Al<sub>2</sub>CS (space group R-3m, rhombohedral) | PBE+D4 (remark: doubtful: it includes the strain energy of another functional's geometry) | formation enthalpy: -0.54 eV per atom
C<sub>3</sub>Ta<sub>3</sub>Ti (space group R3m, rhombohedral) | DFT-PBE | DOS within ~0.4 eV of E<sub>F</sub>: 0.414 states/eV per atom
α-Ga<sub>4</sub>GeO<sub>8</sub> (space group C2/m, monoclinic), V<sub>Ga</sub><sup>0</sup> defect (6-fold site), 26-atom cell | PBEsol+D3(BJ) | calculated width of the largest electronic gap close to E<sub>F</sub>: 1.923 eV | calculated occupied-unoccupied gap: 0.000 eV
(10-10)-oriented hexagonal SeZn surface, 3.4 Å film | HSE06@PBE | calculated lowest direct band-gap energy E<sub>dir</sub>: 3.332 eV; vs experiment: bulk SeZn (wurtzite, P63mc): band gap = 2.83 eV
NbSi<sub>4</sub>W (space group Cmmm, orthorhombic) | DFT-PBE (remark: without LO-TO splitting) | highest Γ-point phonon frequency: 389 cm-1
(11-20)-oriented ordered GaP<sub>0.5</sub>As<sub>0.5</sub> surface (space group P3m1, trigonal), 7.8 Å film | HSE06@PBE | calculated lowest direct band-gap energy E<sub>dir</sub>: 2.446 eV; vs experiment: GaP0.5As0.5 (alloy, F-43m): smallest direct gap = 2.04 eV (polycrystal, 1e+17 carriers per cm³, 300 K, electroreflectance)
Ge<sub>3</sub>N<sub>8</sub>Zr<sub>3</sub> (space group R-3m, rhombohedral), V<sub>Zr</sub><sup>0</sup> defect (4-fold site), 28-atom cell, from the pure elements | DFT-PBEsol | formation energy: 10.58 eV
Ge<sub>3</sub>S<sub>4</sub>Se<sub>4</sub>Si (space group P1, triclinic) | DFT-PBEsol (remark: doubtful) | directionally averaged hole effective mass (harmonic mean): 0.562 m0
BiGaO<sub>3</sub> (space group R3c, rhombohedral) | DFT-PBEsol | formation enthalpy: -1.56 eV per atom
Br<sub>2</sub>Hg<sub>3</sub>SSe (space group C2, monoclinic) | MACE-MPA-0 (machine-learned potential) | arithmetic mean of the Voigt and Reuss shear moduli: 7.20 GPa | VRH-averaged elastic modulus E: 19.71 GPa
GeMgO<sub>6</sub>SiZn (space group R3, rhombohedral) | MACE-MPA-0 (machine-learned potential) | Debye temperature Θ<sub>D</sub> from the average sound velocity: 643.6 K
(11-20)-oriented AlBNSb surface (space group R3m, rhombohedral), 5.1 Å film | DFT-PBEsol | γ<sub>surf</sub>: 0.72 J/m^2